Calculated properties

When Ca₄Sb₂S [I4/mmm, No. 139] is calculated with r2SCAN+SOC, the electron effective mass is 0.32 m_e.
We ran r2SCAN+D3(BJ) on GeP₂O₆F₂ [P3̄, No. 147] (on the lattice of TiP2O6F2) and found that its electron effective mass is 0.81 m_e.
We ran HSE06+D3 on C₈H₆S₂ [P2₁/c, No. 14] (remark: doubtful) and found that its electron effective mass is 2.62 m_e.
We ran r2SCAN meta-GGA on PbHg2SeTe2 [Cm] and found that its electron effective mass is 0.19 m_e.
We ran DFT (PBEsol) on Ca₂Hf₂S₃O₃ [Fmm2, No. 42] (on the lattice of Ca2Ti2S3O3) and found that its electron effective mass is 0.50 m_e.
We ran DFT-LDA on LiHfRhSn [F4̄3m, No. 216] and found that its electron effective mass is 2.83 m_e.
When MgAlInSiO₆ [R3, No. 146] is calculated with vdW-DF-cx, the electron effective mass is 0.36 m_e.
We ran HSE06 hybrid DFT on Cu₂HgSiSeS₂Te [Cm, No. 8] (+3% uniaxial strain along [001], other dimensions held) and found that its electron effective mass is 0.16 m_e.
When cubic perovskite AgTaO₃ is calculated with DFT-LDA, the electron effective mass is 0.33 m_e.
When HfTeHI [R3m] (+2.25% shear strain between [1-100] and [0001]) is calculated with r2SCAN+D3(BJ) (remark: doubtful), the electron effective mass is 0.53 m_e.
We ran DFT (PBEsol) on Ca2SnMg2Se5 [I4mm] (on the lattice of Pb2SnMg2Se5) (remark: doubtful: the gap is so narrow that the bands may be inverted) and found that its electron effective mass is 0.23 m_e.
We ran rVV10 on C₁₀H₁₂N₂ [P2₁/c, No. 14] (at 0.5 GPa) and found that its electron effective mass is 1.38 m_e.
When NbSeSH [R3m, No. 160] (-1.5% uniaxial strain along [11-20]) is calculated with HSE06+D3 (remark: doubtful), the electron effective mass is 0.62 m_e.
We ran r2SCAN meta-GGA on Zr₂Pt₂GaBi [I4̄2d, No. 122] and found that its electron effective mass is 0.84 m_e.
When SeO2 [Pmc21] (+1% biaxial strain in the (010) plane) is calculated with rev-vdW-DF2 (remark: doubtful: it relaxed to a cell whose proportions differ from the given one's by over 8%), the electron effective mass is 0.94 m_e.
We ran AM05 on SrHfSb₂O₈ [P3̄m1, No. 164] and found that its electron effective mass is 0.41 m_e.
We ran HSE06+D3(BJ) on C₅H₁₃N₃O₃ [P1̄, No. 2] (+1% biaxial strain in the (001) plane) (remark: doubtful) and found that its electron effective mass is 5.71 m_e.
We ran HSE06+D3 on WSBr₄ [P1̄, No. 2] (at 2 GPa) and found that its electron effective mass is 2.31 m_e.
We ran vdW-DF-cx on CaAu₂GeS₂Se₂ [C2, No. 5] and found that its electron effective mass is 0.31 m_e.
We ran BLYP+D3 on KClF₆ [R3̄m, No. 166] (+1.6% biaxial strain in the (11-20) plane, other dimensions held) (remark: doubtful) and found that its electron effective mass is 1.58 m_e.
We ran r2SCAN+D3(BJ) on C5H9Cl4Hg2NO2 [P1] and found that its electron effective mass is 1.08 m_e.
When Ta₂O₅ [Pbam, No. 55] (+2% uniaxial strain along [100]) is calculated with mBJ, the electron effective mass is 0.83 m_e.
We ran r2SCAN meta-GGA on C₆F₆ [P2₁/c, No. 14] and found that its electron effective mass is 0.70 m_e.
We ran r2SCAN-L on Sr2CaO2I2 [C2/m] (remark: doubtful) and found that its electron effective mass is 0.56 m_e.
When Na₄CdAs₂ [R3̄m, No. 166] (+1.2% biaxial strain in the (0001) plane) is calculated with TASK, the electron effective mass is 0.26 m_e.
In the lab, unstrained In2O3 (cubic, Ia-3) shows an electron mass of 0.3 m_e. When Rh2O3(II)-type In₂O₃ (+1.2% shear strain between [001] and [010]) is calculated with DFT-LDA, the electron effective mass is 0.14 m_e.
When Sc₃AsS₃ [Cm, No. 8] is calculated with DFT (PBEsol), the electron effective mass is 2.81 m_e.
We ran TASK on GeClBr [C2/m] and found that its electron effective mass is 0.58 m_e.
We ran DFT-LDA on C6Cl2N2S4 [P21/c] (at 2 GPa) and found that its electron effective mass is 1.21 m_e.
When ordered LaIn₀.₅Ga₀.₅CO [P3m1, No. 156] is calculated with r2SCAN meta-GGA, the electron effective mass is 0.25 m_e.
When CaHfN₂ [I4₁/amd, No. 141] is calculated with r2SCAN meta-GGA, the electron effective mass is 0.18 m_e.
When FeNb2S6 [Cm] (-0.8% uniaxial strain along [010]) is calculated with HSE06+D3, the electron effective mass is 0.78 m_e.